Computed values

At the r²SCAN ΔSCF on r²SCAN+rVV10 geometries level, an F atom (bonded to S; 2.6 Å above the adsorbate-free surface's top heavy atom) of intact adsorbed SF4 on HfO2(-111) (monoclinic, hydroxylated, 2.3 terminal OH nm⁻² + 2.3 bridging OH nm⁻²) (surface coverage 0.76 nm⁻²) (remark: not checked against measurements; partly dissociated, with a bond stretched by over 18%; at best metastable, as a reacted form is lower) shows a F 1s core-level binding energy shift ΔE_B referenced to F in the 1.56 Å F–S bond of the free SF4 molecule of -2.65 eV, an initial-state part of the F 1s shift (relative to F bonded to S in gaseous SF4, 1.56 Å from its heavy neighbour) of -0.98 eV and a final-state (screening) part of the F 1s shift (relative to F bonded to S in gaseous SF4, 1.56 Å from its heavy neighbour) of -1.67 eV.

According to r²SCAN, an ordered alloy with Be substituting for 1 of 8 In atoms in indium(III) phosphide (space group F-43m, no. 216) (neutral In7BeP8 supercell, space group F-43m, uniaxial tension along [111], all other stress components relaxed) has a transverse strain perpendicular to the loading direction and to [1-10] at 20.6% tensile strain of -2.6 %, a transverse strain perpendicular to the loading direction and to [1-10] at 21.2% tensile strain of -2.5 % and a transverse strain perpendicular to the loading direction and to [1-10] at 22.5% tensile strain of -2.3 %.

At the r²SCAN ΔSCF on r²SCAN+rVV10 geometries level, a Si atom (bonded to N and 3 C) of intact adsorbed SiMe3(NMe2) on clean Cu(100) (surface coverage 0.99 nm⁻²) (remark: not checked against measurements) shows an initial-state part of the Si 2p3/2 shift (relative to Si bonded to N and 3 C in gaseous SiMe3(NMe2), after adding the adsorbate-free surface's work function) of 1.62 eV.

According to RPBE//rev-vdW-DF2, HCHO* dissociation to CH2* + O* on PF3/Ir(111) with 2.9 PF3 species/nm² (slab area 1.03 × 10⁻¹⁴ cm² per cell) (remark: not checked against measurements; an adsorbed state may be short-lived) has a ΔE_rxn (species adsorbed separately) of -0.04 eV.

At the optB88-vdW//rev-vdW-DF2 level, the reaction CuH* + H* → Cu* + H2* on Al/Cu-terminated θ-CuAl2(101) (remark: this method puts whole depositions too far uphill) shows a ΔE_rxn (species adsorbed separately) of 0.26 eV.

According to LAK with a full core hole on r²SCAN geometries, an O atom (neighbours Ga at 1.75 Å (which has 3 O), Zn at 1.98 Å (4 O), In at 2.25 Å (6 O); 3.41 Å from the defect) at an O vacancy (charge +2; the missing O was bonded to 2 In and 1 Ga; nearest metals Ga at 2.4 Å, In at 2.4 Å, In at 2.4 Å, Zn at 3.0 Å and In at 3.6 Å) in amorphous indium gallium zinc oxide with an atomic ratio of In:Ga:Zn = 1:2:1 (smeared by 1 eV, energy axis anchored to the peak position measured for ZnO) (remark: not checked against measurements; a learned potential made the glass) has an oxygen K-edge photoabsorption cross section at peak 1 of 4 of 0.53 Mb, a σ_peak (O K-edge, 2nd of 4 peaks) of 1.02 Mb, an O K-edge XANES peak cross-section (peak 3 of 4) of 0.72 Mb and an oxygen K-edge X-ray absorption cross section at peak 4 of 4 of 0.35 Mb.

At the one-shot HSE06 on r²SCAN+rVV10 orbitals and geometries level, an unsupported ultrathin film of rutile-phase TiO2 (P42/mnm) consisting of 6 cation planes parallel to (110) (unpassivated slab, 2×1 in-plane supercell, 1 Si in place of Ti per 38 Å², dopants mid-slab) (remark: not checked against measurements; one-shot gaps come out too wide in this compound; the k-mesh can miss a band edge) shows a higher-vacuum-level-side electron affinity of 4.58 eV, an electron affinity of the surface with the lower vacuum level of 4.41 eV and a computed band gap E_g (counting any surface states) of 3.73 eV.

According to HSE06, a V_O–2H complex near the o-Hf0.5Zr0.5O2(100)/a-Al2O3 interface (in the amorphous Al2O3, 0.0 Å away from interface 1) (remark: one site in one model; a lower structure may be missing; the passivant doesn't stay bonded at the defect; a nearby site is lower; a lower state of another sort isn't counted; its depth differs with its charge; not checked against measurements) has a binding energy (positive if bound) relative to 2 free H atoms (Fermi level at the VBM of orthorhombic Hf0.5Zr0.5O2) of 10.63 eV and a binding energy (positive if bound) relative to 2 free H atoms (Fermi level at mid-gap of orthorhombic Hf0.5Zr0.5O2) of 5.06 eV.

According to PBEsol + non-self-consistent spin-orbit coupling on rescaled r²SCAN geometries, a free-standing 1.07 nm diameter [2-1-10] nanowire of TaSi2 (space group P6222) (30 atoms per repeat, as Ta10Si20, 300 K, current along the wire) (remark: not checked against measurements; partly reconstructed from the ideal cut; functionals differ widely on its moments) has a ballistic conductance at E − E_F = -0.2 eV of 3.17 G₀, a ballistic conductance at E − E_F = -0.1 eV of 2.64 G₀, a ballistic conductance at E − E_F = +0.1 eV of 2.11 G₀ and a ballistic conductance at E − E_F = +0.2 eV of 2.34 G₀.

According to r²SCAN-D4/SMD//B3LYP-D4, cleavage of the Si-Si linkage in the Si cluster model Si(OH)3-Si(OH)3 by H2O in aqueous solution (+3 explicit H2O, pure H2O, associative, not the lowest path found) (remark: this method missed its lab check) has an overall free-energy barrier ΔG‡ (25 °C, largest climb from the reactants or any earlier minimum) of 113.7 kJ mol⁻¹.

At the r²SCAN level, SiGe (F-43m) with V on 1.56% of the Si sites (3.7×10²⁰ cm⁻³) (ordered alloy, periodic array of neutral dopants, at the undoped r2SCAN lattice, no spin-orbit coupling) (remark: not checked against measurements) shows a V d-band center (majority spin, in the conduction band) relative to the valence band maximum of 1.29 eV, a bottom of the majority-spin vanadium d band within the conduction band above the valence-band edge of 1.01 eV, a top of the vanadium d level, majority spin, in the conduction band, above the valence band edge of 1.64 eV, an electron filling of the spin-majority V d-derived level in the conduction band of 0.0 % and a V contribution to the V d level in the conduction band, majority-spin channel of 42 %.

According to HSE06-D3//r²SCAN+rVV10, N* on β-Si3N4(10-10) covered with 4.5 NH2 and 4.5 NH per nm² (coverage 0.76 per nm², reacted: N2H2 (with NH2 from the surface, on Si)) (remark: not checked against measurements; other products may be lower) has a reactive adsorption energy relative to the gas-phase molecule (negative = exothermic) of -2.59 eV.

According to rev-vdW-DF2, the reaction NiCp(NO)* + H* → Ni(NO)* + CpH* on Ni/Si-terminated NiSi(010) (axes b < a < c) (remark: this method missed its lab check; the path may rise further; only an estimate, as no saddle converged) has an activation barrier with respect to the separately adsorbed reactants of 1.42 eV.

At the HSE06-D3(BJ)//r²SCAN+rVV10 with a ωB97M-V cluster correction level, the reaction Ge2H6(g) → Ge2H5* + H* (dissociative adsorption) at the two atoms of one dimer (bare Ge and bare Ge) on Cl/Ge(001)-(2×1), Cl-covered everywhere but the reaction site (slab model with a 2.56 nm² lateral cell) (remark: not checked against measurements) shows a ΔE_ads before reaction (negative if bound) of -0.91 eV and a reaction energy with the separated reactants as the zero of energy, to the product of -2.05 eV.

At the r²SCAN+rVV10 level, one Ne atom in Ta2O5 (amorphous) (at one cell's bottleneck, in a ring of 5 Ta and 5 O atoms, centred 1.5 Å from the nearest atom of the undisturbed glass, closest contact Ne to O 2.29 Å) (remark: a learned potential made the glass; the top is approximate, as no saddle converged) shows a diffusion jump length λ of 3.7 Å, a maximum displacement of any glass atom between the initial and final states of the hop of 0.5 Å, a hopping barrier for that one jump from its shallower minimum, using coarser settings of 0.38 eV and a single-jump E_a from the more stable side (coarser settings) of 0.88 eV.

At the r²SCAN + harmonic transition-state theory level, F(i) migration in TiTaN2 (space group I41/amd, no. 141) (direction of lowest diffusivity, approximately isotropic) (remark: not checked against measurements; the real crystal is probably full of vacancies, unlike this ideal one; most of the impurity would be trapped at vacancies, so a measured diffusivity would be lower) shows a base-10 logarithm of the diffusivity D (m²/s) at 100 °C of -21.0, a base-10 logarithm of the diffusivity D (m²/s) at 400 °C of -14.7, a base-10 logarithm of the diffusivity D (m²/s) at 800 °C of -11.8, an Arrhenius activation energy E_a of diffusion at 400 °C of 1.03 eV and a log10 of the diffusion pre-exponential factor D_0 (m²/s) at 400 °C of -7.0.

At the PBE0-D3(BJ)//ωB97X-D3(BJ) level, the reactant complex of the gas-phase abstraction Rh(EtCp)(CO)2 + Cl → Rh(cyclo[C(CHCH3)CHCHCHCH])(CO)2 + HCl (spin doublet) (remark: not checked against measurements) shows an enthalpy minus the summed enthalpies of the isolated reactants, all at 298 K of -148.7 kJ mol⁻¹.

At the PBEsol at r²SCAN's lattice level, Si substituting for La adjacent to Zr substituting for La in A-type lanthana (charge +2, C1 but nearly Cs symmetry, local vibrational mode: the highest of 4 found about its light atoms, mainly a stretch of O-Si) (remark: its lab check passed, but had no case like this) shows a harmonic vibrational frequency of 858 cm⁻¹.

According to RPBE on r²SCAN geometries, Mo migration by the vacancy mechanism in NiSi2 (space group Fm-3m) (on Ni's site, paired with a vacancy of Ni, rich limits set by the pure elements or spontaneous vacancies, ignoring other compounds) (remark: the same calculation in r2SCAN missed its lab check; an upper bound; diffusion in real samples may be far faster) has a diffusion activation energy at the equilibrium vacancy concentration under Ni-rich conditions of 4.66 eV and a diffusion activation energy at the equilibrium vacancy concentration under Si-rich conditions of 3.72 eV.

According to DD-r²SCAN + one-dimensional multiphonon theory with HSE06 coupling, P substituting for N adjacent to a Ga vacancy defect in wurtzite gallium(III) nitride (space group P63mc, no. 186) (total spin moment of 1 μB in the -2 charge state and 0 μB in the -3 charge state) (remark: the same atoms are lower as another defect; such values missed their lab check badly, and real capture can be far faster) has a σ_n (direct multiphonon, 300 K, q = -2) of 1.4e-19 cm².

At the rev-vdW-DF2 level, a bilayer of α-In2Se3-type Al2Se3 (fourfold side down) on α-In2Se3-type Al2Se3 (fourfold side up) in AcBbA BaAcB stacking (stacking notation starts at the bottom, capitals mark anions) (remark: not checked against measurements) shows a vacuum-aligned VBM (upper-side vacuum) of -6.632 eV and an E_CBM w.r.t. the vacuum above the top surface of -5.122 eV.

At the ωB97M-V//ωB97X-D3(BJ) level, the gas-phase reaction between NiCl2 and SiF2 yielding the insertion product Ni(SiClF2)Cl shows an Eckart tunneling correction factor at 100 °C for the highest transition state on the triplet path of 1, an Eckart tunneling correction factor at 200 °C for the highest transition state on the triplet path of 1, an Eckart tunneling correction factor at 300 °C for the highest transition state on the triplet path of 1 and an Eckart tunneling correction factor at 400 °C for the highest transition state on the triplet path of 1.

At the r²SCAN level, an O atom (neighbours In at 2.15 Å (which has 5 O), In at 2.20 Å (4 O), In at 2.22 Å (6 O), In at 2.40 Å (6 O); 3.27 Å from the defect) at an O vacancy holding one H (charge 0; as H on metal; the missing O was bonded to 2 In and 1 Ga; nearest metals In at 2.0 Å, Ga at 2.2 Å, Ga at 2.9 Å, In at 3.3 Å and In at 3.6 Å) in In-Ga-O in the amorphous phase (In:Ga at. ratio 3:1) (remark: not checked against measurements; a learned potential made the glass; it may ionize in a larger cell; this form is never the stable one in HSE06) shows a contact hyperfine parameter for O-17 of -102 MHz, a ¹⁷O hyperfine principal value (smallest in magnitude) of -93.0 MHz, a principal value of A(¹⁷O) with the second-largest magnitude of -94.0 MHz and an oxygen-17 principal hyperfine parameter A of largest magnitude of -120 MHz.

At the rev-vdW-DF2 level, Ta(NMe2)5 adsorbed on bare θ-TaN(0001), ending in Ta (coverage 1.12 × 10¹⁴ cm⁻², molecular state) (remark: the surface is metastable, as it has a lower form; at best metastable, as a reacted form is lower in r2SCAN+rVV10) shows a shortest bond from adsorbate N to surface Ta of 2.28 Å.

According to HSE06, an S atom substituting the N of an N dangling bond with two Si back-bonds near the interface of Si2N2O with Si(001) (in the amorphous Si2N2O, 0.4 Å away from interface 1) (remark: one site in one model; not checked against measurements) has a passivation reaction energy (negative if exothermic) exchanging atoms with orthorhombic S8 and N2 molecules (Fermi level at mid-gap of Si) of 0.39 eV.

According to rev-vdW-DF2 on r²SCAN+rVV10 geometries, one Cd atom on free-standing monolayer 1T-PtS2 with one S vacancy in the upper face (remark: the same calculation in r2SCAN+rVV10 missed its lab check) has a −ΔE_ads at the most stable site, relative to the free atom of 0.51 eV, an E_TS (through-sheet penetration, free atom = 0) of 1.42 eV, a most favorable site energy, adatom on the perfect sheet as reference of -0.40 eV and a saddle-point energy for permeation through the sheet, relative to an adatom on the pristine sheet of 1.53 eV.

According to r²SCAN+rVV10, the band of the wag of NH2 bonded to two Mo (mixed with the twist of NH2 bonded to two Mo; the lower in wavenumber of 2 such; one mode per cell) at the reacting site after the step N2H4 → NH2* + NH2* (N2H4 dissociates at its N-N bond) on bare Mo(110) (1.1 nm² cell) (remark: not checked against measurements; the product may have lower forms) has an out-of-plane IR intensity per cell of 0.0 km/mol.

At the r²SCAN+rVV10 level, a lone palladium adatom on a hexagonal BN monolayer (remark: this method missed its lab check on metal adatoms) shows an adatom adsorption energy, E_ads = E(slab+atom) − E(slab) − E(atom) of -1.292 eV.

According to HSE06, C substituting for Ga in ordered Ga0.5Al0.5Sb (space group P-4m2, no. 115) (chemically ordered alloy, elemental reservoirs (Δμ_i = 0 for all species)) (remark: not checked against measurements) has a formation energy ΔE_f with the Fermi level at the center of the bandgap of 4.73 eV, a favoured charge state with the Fermi energy at the middle of the band gap of 1 e, a formation energy at the VBM for charge state +1 of 4.19 eV, a formation energy at the VBM for charge state 0 of 4.83 eV and a formation energy at the VBM for charge state -1 of 5.76 eV.

At the optB88-vdW//rev-vdW-DF2 level, the reaction 5/2 HfSi(s) + SiHCl3(g) → 7/4 HfSi2(s) + 3/4 HfCl4(g) + 1/2 H2(g) (remark: this method missed its lab check, putting depositions too far uphill) shows a reaction energy (electronic) of -0.93 eV, a ΔG at 200 °C with each gas at 1 bar of -1.14 eV, a ΔG at 300 °C with each gas at 1 bar of -1.17 eV and a ΔG at 400 °C with each gas at 1 bar of -1.21 eV.

According to r²SCAN+rVV10, the reaction N(surface) + 1/2 O2(g) → O(surface) + 1/2 N2(g) on initially bare NbN (100) (7.7 nm⁻² N → O) (periodic surface cell, 0.78 nm² in area) (remark: not checked against measurements; a rebuilt layer, which a real surface needn't reach) has a mean differential reaction energy over the range from zero to this coverage of -1.96 eV.

According to binary-encounter-Bethe (BEB) theory on G0W0 levels//ωB97X-D3(BJ), gaseous TiMe3 (name: trimethyltitanium) (remark: not checked against measurements) has a total electron impact ionisation cross-section at 50 eV of 14.3 Å², a total electron impact ionisation cross-section at 70 eV of 14.9 Å², a total electron impact ionisation cross-section at 100 eV of 14.3 Å², a total electron impact ionisation cross-section at 200 eV of 11.2 Å², a total electron impact ionisation cross-section at 500 eV of 6.54 Å² and a total electron impact ionisation cross-section at 1000 eV of 3.95 Å².